Simulation summary

ZrLuYP3 (Cmcm, orthorhombic); HSE06; formation energy -1.70 eV/atom
Sn2SiGeSe8 (P-1, triclinic); r²SCAN+D3(BJ); formation energy -0.33 eV/atom
zincblende MgS; WC; formation energy -1.52 eV/atom; vs experimental value: MgS (Fm-3m): formation enthalpy -346 kJ/mol (298.15 K)
WMgS4 (C2/c, monoclinic); LDA (remark: doubtful: it includes the strain energy of another functional's geometry); formation energy -0.76 eV/atom
La4SiGeS2 (I-4m2); HSE06; formation energy -1.65 eV/atom
K3BAsP (Cc, monoclinic); PBEsol; formation energy -0.34 eV/atom
InYSc6O12 (R-3, rhombohedral); PBEsol; formation energy -3.33 eV/atom
Cs2RuClBr5 (I4mm); HSE06; formation energy -1.26 eV/atom
Li2KP (R3m, rhombohedral); LDA; formation energy -0.59 eV/atom
Co4Mo3Mn (I4/mmm, tetragonal); PBEsol; formation energy 0.01 eV/atom
CaMnC2O6 (R-3); r²SCAN+rVV10; formation energy -2.15 eV/atom
Pt2TiYCa (I-4m2, tetragonal); rVV10 (remark: doubtful: it includes the strain energy of another functional's geometry); formation energy -0.75 eV/atom
Al3In5N8 (Cm, monoclinic); vdW-DF-cx (remark: doubtful: it includes the strain energy of another functional's geometry); formation energy -0.64 eV/atom
PbMgSi2Sb4 (I-4, tetragonal); r2SCAN (remark: doubtful: it relaxed to a cell whose proportions differ from the given one's by over 8%); formation energy 0.07 eV/atom
AlLaO3 (P63/mmc, hexagonal); r2SCAN; formation energy -3.32 eV/atom; vs experimental value: AlLaO3 (perovskite, R-3c): formation enthalpy -1801.6 kJ/mol (298 K)
Al2InGaO6 (P-3m1, trigonal); HSE06; formation energy -2.41 eV/atom
NiRhY2 (P4/mmm, tetragonal); HSE06; formation energy -0.71 eV/atom
Pd4Y3LaO10 (Pm, monoclinic); WC (remark: doubtful: it includes the strain energy of another functional's geometry); formation energy -2.24 eV/atom
YAg2RbCl6 (R-3, rhombohedral); LDA; formation energy -1.66 eV/atom
Y3CuN (Pm-3m, cubic); PET-MAD-S 1.6 (machine-learned potential); formation energy -0.75 eV/atom
Ni2LaSrN2 (P-4m2, tetragonal); PET-OMat-S (machine-learned potential); formation energy -0.76 eV/atom
Sn2Zn (Fm-3m, cubic); PET-OMat-S (machine-learned potential); formation energy 0.03 eV/atom
WIrO5 (I4mm, tetragonal); PBEsol; formation energy -1.22 eV/atom
HgMg3Se4 (P-43m, cubic); PET-OMAD-S (machine-learned potential); formation energy -0.95 eV/atom
SnGaAg (Fmmm, orthorhombic); PBEsol; formation energy 0.02 eV/atom
AlCaNO (Pmc21, orthorhombic); PBEsol; formation energy -2.06 eV/atom
TiTaN (P4/nmm, tetragonal); HSE06; formation energy -0.85 eV/atom
ZnPtRhMn (F-43m, cubic); PBEsol; formation energy -0.36 eV/atom
B5P3AsSb (R3m, rhombohedral); r²SCAN+D4+SOC (remark: doubtful: it includes the strain energy of another functional's geometry); formation energy -0.16 eV/atom
Nb2LaBaO6 (P4/mmm, tetragonal); MACE-MPA-0 (machine-learned potential); formation energy -2.90 eV/atom
Hg5Se3Te2 (Imm2, orthorhombic); WC (remark: doubtful: it includes the strain energy of another functional's geometry); formation energy -0.19 eV/atom
Be2Si2PSb3 (C2, monoclinic); PET-OMat-S (machine-learned potential); formation energy -0.01 eV/atom